Simulation summary

- ZnCdSn<sub>2</sub>P<sub>3</sub>As [P1, No. 1], +2% biaxial strain in the (001) plane: MACE-MPA-0 (machine-learned potential) energy difference ΔE with respect to the unstrained lattice 4.227 meV/atom, average in-plane normal stress (+ tensile, − compressive) 1.336 GPa
- GaAlN2 [Pmmn], at 4 GPa: r2SCAN meta-GGA minimum optical phonon frequency ω<sub>min</sub> at the Γ point (imaginary modes negative) 167.7 cm-1, average lattice thermal conductivity at room temperature 23.23 W/m-K, average κ<sub>L</sub> at room temperature (isotopically pure) 23.41 W/m-K
- VC [Cmcm, No. 63]: HSE06 hybrid DFT (remark: doubtful: it relaxed to a cell whose proportions differ from the given one's by over 8%) minimum optical phonon frequency ω<sub>min</sub> at the Γ point (imaginary modes negative) -318.9 cm-1
- Ag<sub>3</sub>SO<sub>4</sub>F [P-43m, No. 215]: PET-MAD-S 1.6 (machine-learned potential) (remark: without LO-TO splitting) ω<sub>max</sub>(Γ) 1015 cm-1
- Sr<sub>2</sub>MgTeO<sub>6</sub> [C2/m, No. 12]: DFT (PBEsol) heat of formation -2.4 eV per atom
- InGa<sub>2</sub>Al<sub>3</sub>As<sub>4</sub>BiSb [Cm, No. 8]: DFT (PBEsol) bulk modulus K 58 GPa
- In2TeSeH2 [P-6m2]: MS2 density of electronic states g(E) within roughly 0.2 eV on either side of the Fermi level 0.351 states/eV per atom
- SrMg<sub>2</sub>In [F-43m, No. 216]: HISS bulk modulus K 33 GPa